DFT results

| formula | method | remark | result |
|---|---|---|---|
| CdPSe$_{3}$/MoS$_{2}$ van der Waals heterostructure | r²SCAN+rVV10 with HSE06 band edges | - | conduction band offset ΔE$_{c}$ (positive if lower in MoS$_{2}$) 0.282 eV |
| PbFI/GeH van der Waals heterostructure | r²SCAN+rVV10 with HSE06 band edges | - | conduction band offset ΔE$_{c}$ (positive if lower in GeH) -1.028 eV |
| Mo$_{0.5}$W$_{0.5}$Se$_{2}$/MoSe$_{2}$ van der Waals heterostructure | r²SCAN+rVV10 with HSE06 band edges | - | conduction band offset ΔE$_{c}$ (positive if lower in MoSe$_{2}$) 0.157 eV |
| GaS/WSe$_{2}$ van der Waals heterostructure | r²SCAN+rVV10 with HSE06 band edges | - | conduction band offset ΔE$_{c}$ (positive if lower in WSe$_{2}$) -0.002 eV |
| MoSTe/InSe van der Waals heterostructure | r²SCAN+rVV10 with HSE06 band edges | - | conduction band offset ΔE$_{c}$ (positive if lower in InSe) 0.756 eV |
| GaGeTe/In2Se3-oct van der Waals heterostructure | r²SCAN+rVV10 with HSE06 band edges | unreliable, as it has next to no gap | conduction band offset ΔE$_{c}$ (positive if lower in In$_{2}$Se$_{3}$-oct) 1.092 eV |
| phosphorene/GeI$_{2}$ van der Waals heterostructure | r²SCAN+rVV10 with HSE06 band edges | - | conduction band offset ΔE$_{c}$ (positive if lower in GeI$_{2}$) -0.226 eV |
| phosphorene/MgAl$_{2}$S$_{4}$ van der Waals heterostructure | r²SCAN+rVV10 with HSE06 band edges | - | conduction band offset ΔE$_{c}$ (positive if lower in MgAl$_{2}$S$_{4}$) -0.906 eV |
| HgI$_{2}$/Mo$_{0.75}$W$_{0.25}$S$_{2}$ van der Waals heterostructure | r²SCAN+rVV10 with HSE06 band edges | - | conduction band offset ΔE$_{c}$ (positive if lower in Mo$_{0.75}$W$_{0.25}$S$_{2}$) 0.200 eV |
| SnS/WSi$_{2}$N$_{4}$ van der Waals heterostructure | r²SCAN+rVV10 with HSE06 band edges | - | conduction band offset ΔE$_{c}$ (positive if lower in WSi$_{2}$N$_{4}$) 0.097 eV |
| PtSe$_{2}$/SnSe$_{2}$ van der Waals heterostructure | r²SCAN+rVV10 with HSE06 band edges | - | conduction band offset ΔE$_{c}$ (positive if lower in SnSe$_{2}$) 0.967 eV |
| In2Se3-tet/GaSe van der Waals heterostructure | r²SCAN+rVV10 with HSE06 band edges | - | conduction band offset ΔE$_{c}$ (positive if lower in GaSe) -0.622 eV |